DFT results

HfPt3Pd4(010) surface (space group Immm, #71), film thickness 4.0 Å by TM (remark: doubtful: it includes the strain energy of another functional's geometry) -> specific surface energy 2.35 J m-2
IrNi5(010) surface (space group Cm, #8), film thickness 3.8 Å by PET-OMat-S (machine-learned potential) -> specific surface energy 2.43 J m-2
V4Cr5(110) surface (space group I4/mmm, #139), film thickness 18.3 Å by r2SCAN -> specific surface energy 3.08 J m-2
NiBi4(100) surface (space group P4/nbm, #125), film thickness 9.7 Å by HSE06 (remark: doubtful: it includes the strain energy of another functional's geometry) -> specific surface energy 0.34 J m-2
Y5TiN6 (space group C2/m), (010) surface, 5.0 Å film by PBEsol -> specific surface energy 2.39 J m-2
Pt2AuGa2(100) surface (space group P4/mbm, #127), film thickness 11.1 Å by r²SCAN+D3(BJ)-ATM -> specific surface energy 1.50 J m-2
AgBS2(001) surface (space group C2/c, #15), film thickness 11.6 Å by LDA (remark: doubtful: it includes the strain energy of another functional's geometry) -> specific surface energy 0.52 J m-2
Hf2PtNiSi2 (space group R3m), (11-20) surface, 10.4 Å film by r2SCAN -> specific surface energy 2.31 J m-2
Pb3SeTe2(001) surface (space group Immm, #71), film thickness 6.7 Å by r2SCAN -> specific surface energy 0.49 J m-2
YScMn2CSi2(010) surface (space group Cm, #8), film thickness 9.2 Å by optB88-vdW (remark: doubtful: it includes the strain energy of another functional's geometry) -> specific surface energy 2.30 J m-2
WMoSiGe3 (space group Cm), (010) surface, 9.8 Å film by HSEsol (remark: doubtful: it includes the strain energy of another functional's geometry) -> specific surface energy 2.67 J m-2
In2AlN3(11-20) surface (space group P-3m1, #164), film thickness 9.4 Å by OFR2 (remark: doubtful: it includes the strain energy of another functional's geometry) -> specific surface energy 1.71 J m-2
Zr2VSi2(100) surface (space group P4/mbm, #127), film thickness 9.9 Å by MACE-MPA-0 (machine-learned potential) -> specific surface energy 2.35 J m-2
MgYAl4(10-10) surface (space group P-3m1, #164), film thickness 9.5 Å by HSE06 (remark: doubtful: it includes the strain energy of another functional's geometry) -> specific surface energy 1.04 J m-2
LaBiO4(001) surface (space group C2/c, #15), film thickness 6.2 Å by PBEsol -> specific surface energy 0.97 J m-2
SrPt2Ge(10-10) surface (space group P63/mmc, #194), film thickness 11.3 Å by r²SCAN+SOC (remark: doubtful: it includes the strain energy of another functional's geometry) -> specific surface energy 1.39 J m-2
MgPb2S2Se(11-20) surface (space group P3m1, #156), film thickness 6.1 Å by PBEsol -> specific surface energy 0.59 J m-2
Pt4Sn(110) surface (space group I4/m, #87), film thickness 8.9 Å by vdW-DF2 (remark: doubtful: it includes the strain energy of another functional's geometry) -> specific surface energy 1.11 J m-2
CuSiAsS (space group R3m), (11-20) surface, 3.8 Å film by PBEsol -> specific surface energy 0.54 J m-2
TlCu3S2(100) surface (space group C2/m, #12), film thickness 13.3 Å by PBEsol -> specific surface energy 0.59 J m-2
Sc5Pd4Zn(101) surface (space group P4/mmm, #123), film thickness 9.6 Å by BEEF-vdW (remark: doubtful: it includes the strain energy of another functional's geometry) -> specific surface energy 1.58 J m-2
MnGaB(110) surface (space group Cmmm, #65), film thickness 11.1 Å by MACE-MPA-0 (machine-learned potential) -> specific surface energy 2.05 J m-2
Ga6SbAs5(10-10) surface (space group P31m, #157), film thickness 6.1 Å by PET-MAD-S 1.6 (machine-learned potential) -> specific surface energy 0.63 J m-2
TaMnPt2(100) surface (space group I4/mmm, #139), film thickness 3.9 Å by HSE06 (remark: doubtful: it includes the strain energy of another functional's geometry) -> specific surface energy 1.96 J m-2